Compound, Symmetry, System, Theory, Result, lab value
hexagonal ScAuAl, "P-62c, no. 190", -, HSE, density of states within about 0.4 eV of the Fermi energy 0.340 states/eV per atom, -
tetragonal CS2, "P42/mnm, no. 136", 1.5 GPa, HISS, electron effective mass 0.80 m_0, -
tetragonal Ir3RuCu2, "P4mm, no. 99", -, SevenNet-l3i5 (machine-learned potential), bulk modulus B0 186 GPa, -
tetragonal Sn3Ge3Se5Te, "P4mm, no. 99", +1.6% isotropic strain within the (001) plane, r²SCAN, energy relative to the unstrained structure 5.307 meV per atom; average in-plane stress (σxx + σyy)/2 (tensile > 0) 2.044 GPa, -
cubic Xe, "Im-3m, no. 229", 0.5 GPa, GW (G0W0@HSE06), strong optical absorption onset E_onset at 10 μm⁻¹ 10.08 eV; optical reflectivity at a wavelength of 589 nm 3.983 %; n at 589 nm 1.499; 589 nm extinction coefficient 0.000; n at 193 nm 1.607; 193 nm extinction coefficient 0.000, "Xe (solid, Fm-3m) at ambient pressure: refractive index 1.49 (at 488 nm, 60 K)"
trigonal ZrMo2O8, "P-3m1, no. 164", -, rev-vdW-DF2, electron effective mass 0.85 m_0, -
orthorhombic Sr9Cd4Bi9, "Pbam, no. 55", -1% isotropic strain within the (010) plane, optB88-vdW, mean atomic volume 35.7 Å³/atom, -
tetragonal Sc2Hf2CoIrCu2, "P-4m2, no. 115", +1.5% isotropic strain within the (100) plane, PET-OMat-S (machine-learned potential), mean atomic volume 17.0 Å³/atom, -
Sc2Al3BN6, R3, -, GGA-PBEsol, unit-cell edge length a 5.479 Å; lattice constant c 14.65 Å; density 3.474 g/cm³; average nearest-neighbor distance 1.804 Å; minimum first-shell coordination distance d_min of B 1.587 Å; distance from B to its farthest first-shell neighbor 1.752 Å, -
monoclinic ZnV2Se4, "C2/m, no. 12", -, GGA-PBEsol, mean atomic volume 17.8 Å³/atom, -
monoclinic Ga2AlP3, "Cm, no. 8", -1% isotropic strain within the (010) plane, r²SCAN, hole effective mass mh* harmonically averaged over directions 0.347 m_0; energy relative to the unstrained structure 2.596 meV per atom; average in-plane stress (σxx + σyy)/2 (tensile > 0) -1.978 GPa, -
tetragonal UBiTe, "P4/nmm, no. 129", +1% isotropic strain within the (001) plane, HSE, computed band gap Eg 0.00 eV, -
trigonal Zr5TaSiC3, "P3m1, no. 156", -, GGA-PBEsol, E_f -0.56 eV atom⁻¹, -
monoclinic Ba2WAuO6, "C2/m, no. 12", -, HSE, density of states within about 0.2 eV of the Fermi energy 0.195 states/eV per atom, -
monoclinic BaSe6, "C2/c, no. 15", -, HSE12s, computed minimum direct band gap 0.550 eV, -
cubic Mg6NAsBi2, "Fm-3m, no. 225", -, GGA-PBEsol, E_f -0.48 eV atom⁻¹, -